{"formula": "WMoBr₄Cl₂", "sg": "C2/m", "xc": "r2SCAN+U+rVV10", "largest atom-resolved magnetic moment [μB]": 2.09, "saturation magnetisation μ_0M_s [T]": 0.00, "energy of the lowest non-ferromagnetic order relative to the ferromagnetic state [meV per magnetic atom]": -170}
{"formula": "NpCoB4", "sg": "I4/mmm", "xc": "DFT-r2SCAN", "largest atom-resolved magnetic moment [μB]": 3.19, "saturation magnetisation μ_0M_s [T]": 0.00, "magnitude of the spin polarisation P at the Fermi energy [%]": 0.0, "energy of the lowest non-ferromagnetic order relative to the ferromagnetic state [meV per magnetic atom]": -18}